Q: What does r2SCAN meta-GGA give for Sr₈MgIn₂ in Immm?
A: The a-axis length is 5.736 Å, the unit cell dimension b is 9.755 Å, the lattice parameter c is 16.49 Å, the density ρ is 3.437 g/cm^3, the average nearest-neighbor distance ⟨dNN⟩ is 3.583 Å and the closest atom–atom distance is 3.464 Å.

Q: What does r2SCAN meta-GGA give for the point defect Sn_Ge in B20 RuGe in P2₁3 (Sn doping level: 25%)?
A: The a-axis length is 4.940 Å, the doped-site bond distance d_avg, averaged over the 13 nearest neighbours is 2.862 Å and the relative variation of the volume per atom is 5.328 %.

Task: estimate the r2SCAN meta-GGA result for Se substituting for S (4-fold site) in Sc3S4 in P-1 (1 in 16).
Answer: a-axis length 3.685 Å, unit cell dimension b 6.386 Å, lattice parameter c 6.421 Å, doped-site bond distance d_avg, averaged over the 4 nearest neighbours 2.655 Å and relative variation of the volume per atom 0.685 %

Task: estimate the r2SCAN meta-GGA result for ordered In₀.₂₅Ga₀.₇₅As₀.₂₅Sb₀.₇₅ in Cm.
Answer: a-axis length 6.239 Å, unit cell dimension b 5.538 Å, lattice parameter c 10.84 Å, density ρ 6.778 g/cm^3, average nearest-neighbor distance ⟨dNN⟩ 2.772 Å and angle between the a and c axes of the conventional cell 91.16 degrees

Q: What does r2SCAN meta-GGA give for Mg₂Y₃CrS₈ in R-3m?
A: The a-axis length is 7.758 Å and the lattice parameter c is 18.71 Å.

Task: estimate the r2SCAN meta-GGA result for the point defect Hf_Ti in ordered TiIn₀.₅Ga₀.₅ in P4/mmm (1 in every 16 substituted).
Answer: a-axis length 2.905 Å, lattice parameter c 8.220 Å, doped-site bond distance d_avg, averaged over the 12 nearest neighbours 2.944 Å and relative variation of the volume per atom 0.968 %

Q: What does DFT (PBEsol) give for ScMn₂Ga₄ in I4/mmm?
A: The a-axis length is 6.314 Å and the lattice parameter c is 5.115 Å.

Task: estimate the r2SCAN meta-GGA result for Ru₅CuAl₆ in C2/m.
Answer: a-axis length 7.342 Å, unit cell dimension b 12.54 Å and lattice parameter c 4.192 Å

Q: What does r2SCAN meta-GGA give for In substituting for Ag in Pt2AuAg3 in P-3m1 (1 in 18)?
A: The a-axis length is 5.673 Å, the lattice parameter c is 7.108 Å, the doped-site bond distance d_avg, averaged over the 12 nearest neighbours is 2.874 Å and the relative variation of the volume per atom is 0.592 %.

Q: What does r2SCAN meta-GGA give for the point defect Hg_Cd (site 1 of 3) in Cd₃SbBr₃ in Pm (1 in every 12 substituted)?
A: The a-axis length is 7.401 Å, the unit cell dimension b is 4.785 Å, the lattice parameter c is 7.389 Å, the doped-site bond distance d_avg, averaged over the 4 nearest neighbours is 2.983 Å and the relative variation of the volume per atom is -1.436 %.

Task: estimate the r2SCAN meta-GGA result for LaAgCuZn₃ in P-6m2.
Answer: a-axis length 5.375 Å and lattice parameter c 4.330 Å

Task: estimate the r2SCAN meta-GGA result for the point defect Hf_Cr in Ta₂CrC₃ in P-3m1 (1 in every 8 substituted).
Answer: a-axis length 3.138 Å, lattice parameter c 15.02 Å, doped-site bond distance d_avg, averaged over the 6 nearest neighbours 2.239 Å and relative variation of the volume per atom 1.522 %

Q: What does DFT (PBEsol) give for the point defect Pb_Sn (8-fold site) in YMn₆Ga₂Sn₄ in P6/mmm (1 in every 12 substituted)?
A: The a-axis length is 5.284 Å, the lattice parameter c is 8.665 Å, the doped-site bond distance d_avg, averaged over the 8 nearest neighbours is 2.832 Å and the relative variation of the volume per atom is 0.530 %.

Task: estimate the r²SCAN+D3(BJ) result for Cl substituting for Br in VBr2I in Cmcm (1 in 16) (remark: doubtful: the cells may be in different spin or electronic states, so their differences needn't come from the stated change).
Answer: a-axis length 11.31 Å, unit cell dimension b 6.928 Å, lattice parameter c 6.264 Å and relative variation of the volume per atom -0.149 %

Q: What does r2SCAN meta-GGA give for a free-standing 2D crystal of ScSb₃Se₄Te₂?
A: The a-axis length is 4.066 Å, the unit cell dimension b is 7.160 Å and the thickness d from the bottommost to the topmost atom is 6.870 Å.

Task: estimate the r2SCAN meta-GGA result for α-dimanganese trioxide in Ia-3.
Answer: a-axis length 9.409 Å
In the lab, Mn2O3 (Ia-3) shows a = 9.44 Å (D5_3 (bixbyite type), diffraction).

Task: estimate the DFT (PBEsol) result for a (001)-oriented film of ordered Ba₀.₇₅Sr₀.₂₅ (~14 Å slab cut parallel to the {110} planes of the cubic parent structure).
Answer: a-axis length 9.618 Å, unit cell dimension b 13.67 Å, average nearest-neighbor distance ⟨dNN⟩ 4.114 Å and thickness d from the bottommost to the topmost atom 10.23 Å

Q: What does r2SCAN meta-GGA give for the point defect Zn_Hg (site 2 of 4) in Cd₃Hg₄STe₆ in P1 (1 in every 8 substituted)?
A: The a-axis length is 4.559 Å, the unit cell dimension b is 7.887 Å, the lattice parameter c is 13.60 Å, the doped-site bond distance d_avg, averaged over the 4 nearest neighbours is 2.659 Å and the relative variation of the volume per atom is -1.524 %.

Task: estimate the r2SCAN meta-GGA result for ScAuCuGa in F-43m.
Answer: a-axis length 6.367 Å, density ρ 9.654 g/cm^3, average nearest-neighbor distance ⟨dNN⟩ 2.757 Å and closest atom–atom distance 2.757 Å

Q: What does HSE06 hybrid DFT give for the point defect Cu_Cd in ordered RbMg₀.₅Cd₀.₅F₃ in Fm-3m (1 in every 4 substituted)?
A: The a-axis length is 8.446 Å, the doped-site bond distance d_avg, averaged over the 6 nearest neighbours is 2.091 Å and the relative variation of the volume per atom is -2.010 %.

Task: estimate the r2SCAN meta-GGA result for Ti5Pd in Cmmm.
Answer: a-axis length 4.410 Å, unit cell dimension b 13.83 Å and lattice parameter c 3.239 Å

Task: estimate the r2SCAN meta-GGA result for Ag₃Cu₂Pt₂ in Fmmm.
Answer: a-axis length 4.026 Å, unit cell dimension b 4.027 Å, lattice parameter c 25.90 Å, density ρ 13.30 g/cm^3, average nearest-neighbor distance ⟨dNN⟩ 2.666 Å and mean nearest-neighbour (NN) distance of copper for a coordination number of 8 2.531 Å

Task: estimate the r2SCAN meta-GGA result for ordered In₀.₅Ga₀.₃₇₅Al₀.₁₂₅Sb in Cm.
Answer: a-axis length 29.50 Å, unit cell dimension b 4.494 Å and lattice parameter c 7.773 Å

Task: estimate the r2SCAN meta-GGA result for YScPd in Pnma.
Answer: a-axis length 6.952 Å, unit cell dimension b 4.704 Å and lattice parameter c 8.400 Å

Q: What does DFT (PBEsol) give for PtI₃ (platinum triiodide) in P321?
A: The a-axis length is 6.870 Å, the lattice parameter c is 9.689 Å, the density ρ is 7.242 g/cm^3, the average nearest-neighbor distance ⟨dNN⟩ is 2.707 Å and the mean nearest-neighbour (NN) distance of platinum for a coordination number of 6 is 2.729 Å.
In the lab, PtI3 (phase not stated) shows a density of 7.414 g/cm³ (298 K).

Q: What does DFT (PBEsol) give for Rh₄CoGa₅ in P4/mmm?
A: The a-axis length is 2.974 Å, the lattice parameter c is 14.74 Å, the density ρ is 10.43 g/cm^3, the average nearest-neighbor distance ⟨dNN⟩ is 2.554 Å and the closest atom–atom distance is 2.492 Å.

Q: What does r2SCAN meta-GGA give for MgSnZn₂O₄ in Cm?
A: The a-axis length is 12.21 Å, the unit cell dimension b is 3.341 Å and the lattice parameter c is 5.583 Å.

Q: What does r2SCAN meta-GGA give for the point defect Li_Zn in Na₂ZnGe₂Se₆ in Fmmm (1 in every 4 substituted)?
A: The a-axis length is 11.09 Å, the unit cell dimension b is 11.05 Å, the lattice parameter c is 18.93 Å, the doped-site bond distance d_avg, averaged over the 4 nearest neighbours is 2.582 Å and the relative variation of the volume per atom is -0.501 %.

Q: What does HSE06 hybrid DFT give for the point defect Zr_Sc in a sheet of ScSe₂ (1 in every 12 substituted)?
A: The a-axis length is 3.867 Å, the unit cell dimension b is 7.073 Å, the thickness d from the bottommost to the topmost atom is 3.405 Å, the doped-site bond distance d_avg, averaged over the 6 nearest neighbours is 2.705 Å and the areal strain based on area per atom is -0.539 %.

Task: estimate the HSE06 hybrid DFT result for the point defect Ga_Te in SrTeO₃ (strontium tellurite) in P2₁/c (1 in every 8 substituted).
Answer: a-axis length 6.764 Å, unit cell dimension b 7.229 Å, lattice parameter c 8.635 Å, doped-site bond distance d_avg, averaged over the 3 nearest neighbours 1.798 Å and relative variation of the volume per atom -0.817 %

Q: What does r²SCAN+rVV10 give for the point defect Fe_Mo (site 3 of 3) in TaMo₃Se₈ in Pm (1 in every 6 substituted)?
A: The a-axis length is 6.773 Å, the unit cell dimension b is 3.331 Å, the lattice parameter c is 11.57 Å, the doped-site bond distance d_avg, averaged over the 6 nearest neighbours is 2.428 Å and the relative variation of the volume per atom is -0.492 %.

Q: What does r²SCAN+D3(BJ) give for PtS₂O₈ in C2/m?
A: The a-axis length is 9.599 Å, the unit cell dimension b is 6.705 Å and the lattice parameter c is 4.546 Å.